r²SCAN run on Ni5GaB [P4/mmm, no. 123] finished: Ga-site Vzz = -0.58 ×10²¹ V/m², (Vxx − Vyy)/Vzz at the Ga site = 0.00, modulus of the gallium nuclear quadrupole coupling e²Qq/h = 2.40 MHz, highest pure quadrupole resonance frequency of gallium = 1.20 MHz, B-site Vzz = 0.28 ×10²¹ V/m², (Vxx − Vyy)/Vzz at the B site = 0.00
r2SCAN+rVV10 run on α-RhBi4 finished: bulk modulus B0 = 46 GPa
r²SCAN run on ScPdAl4 [Cmcm, no. 63] (remark: metallic, and in good metals electrons carry most of the heat) finished: B/G = 1.97, longitudinal wave velocity = 6.45 km/s, transverse wave speed cT = 3.55 km/s, Debye sound velocity vD = 3.96 km/s, T_Debye = 456 K, minimum lattice thermal conductivity = 1.1 W m-1 K-1
r²SCAN run on NaBi2RhO6 [R3, no. 146] finished: n(O 2p) per atom summed over filled states = 4.9, occupied O 2p band centre relative to the VBM = -3.67 eV
r²SCAN run on LaScNi2Sn2 [P-3m1] finished: n(La 5d) per atom summed over filled states = 2.1, DOS-weighted average of E − EF over occupied La 5d states = -1.99 eV, n(La 4f) per atom summed over filled states = 0.2, DOS-weighted average of E − EF over occupied La 4f states = -1.32 eV, n(Sc 3d) per atom summed over filled states = 1.9, DOS-weighted average of E − EF over occupied Sc 3d states = -2.08 eV
r2SCAN+rVV10 run on C4H18B10N2 [C2/c, no. 15] finished: shear modulus = 7.9 GPa, Young's modulus (Y) = 19.9 GPa, transverse contraction ratio = 0.26, crystal density = 1.16 g cm⁻³, bulk modulus (K) = 13.0 GPa, universal anisotropy index (5G_V/GR + KV/KR − 6) = 0.67
r²SCAN run on In2TiO5 [Pnma, no. 62] finished: electron density-of-states effective mass = 0.32 m_0, effective density of states at the conduction band edge at 300 K = 4.5e+18 cm⁻³, energy difference between the first and second conduction bands = 0.73 eV, effective mass of a hole (m*h) = 5.3 m_0, hole density-of-states effective mass = 16 m_0, effective density of states for holes at T = 300 K = 1.6e+21 cm⁻³
r2SCAN+rVV10 shifted to the HSE06 gap run on (NH4)2PdCl6 [P21/c] finished: zero-frequency electronic refractive index = 2.08, optical dielectric constant = 4.33, 589 nm refractive index = 2.29, birefringence Δn at long wavelengths = 0.019, 589 nm birefringence = 0.031, direct-transition absorption onset at α = 1 × 10⁴ cm⁻¹ = 2.67 eV
r²SCAN run on Fe2AlB2 [Cmmm] finished: colour parameter L* = 73, redness (a*) = -1, b* value = 1, C* (CIELAB color) = 1
r²SCAN run on BaLaMg2 [P4/mmm] finished: unscreened Drude ħω_p = 3.13 eV, minimum Drude plasma frequency over polarization directions = 2.70 eV, ħω of the lowest plasmon = 9.28 eV, localized surface plasmon resonance quality factor −ε1/ε2 at 633 nm = 0.25, opaque-surface solar absorptance α_sol = 42 %, T_lum (film thickness 10 nm) = 34 %
r²SCAN run on Fe4Co8Ga3Ge [R-3m] finished: n(Ga 4p) per atom summed over filled states = 2.8, DOS-weighted average of E − EF over occupied Ga 4p states = -4.05 eV, n(Ge 4s) per atom summed over filled states = 1.4, DOS-weighted average of E − EF over occupied Ge 4s states = -10.20 eV, n(Ge 4p) per atom summed over filled states = 3.3, DOS-weighted average of E − EF over occupied Ge 4p states = -4.79 eV
r²SCAN run on NiRh4In5 [P4/mmm, no. 123] finished: mean atomic volume = 16.2 Å^3/atom
r²SCAN run on Nb2WSi6 [C222, no. 21] finished: shear modulus = 159 GPa, Young's modulus (Y) = 377 GPa, transverse contraction ratio = 0.19, crystal density = 7.03 g cm⁻³, bulk modulus (K) = 198 GPa, universal anisotropy index (5G_V/GR + KV/KR − 6) = 0.04
r2SCAN+U+rVV10 run on NH4WCl6 [C2/c, no. 15] finished: CBM effective mass = 4.00 m_0
r²SCAN run on CaLaIr4 [F-43m, no. 216] finished: colour parameter L* = 86, redness (a*) = 0.00, b* value = 5, C* (CIELAB color) = 5
r²SCAN run on Gd2In [P63/mmc] finished: second-order elastic constant C11 = 91.3 GPa, second-order elastic constant C12 = 52.5 GPa, second-order elastic constant C13 = 23.8 GPa, second-order elastic constant C33 = 103 GPa, second-order elastic constant C44 = 27.2 GPa